{"compound": "CrNi15TlSi7O32", "space_group": "R3m", "method": "r2SCAN+U", "remark": "the magnetic order is undecided", "maximum local magnetic moment [μB]": 2.48, "net magnetization [T]": 0.02, "energetic preference for ferromagnetism over the lowest-lying alternative ordering [meV per magnetic atom]": -1}
{"compound": "Zr2CrMgN4", "space_group": "I-4m2", "method": "r²SCAN", "magnetization M [μ_B/atom]": 0.3}
{"compound": "Sn10Ga3Zn3Ni8", "space_group": "R3m", "method": "r²SCAN", "shear modulus μ [GPa]": 38, "E-modulus [GPa]": 102}
{"compound": "MgAgPS4", "space_group": "Pc", "method": "r2SCAN+rVV10", "cell volume per atom [A^3/atom]": 21}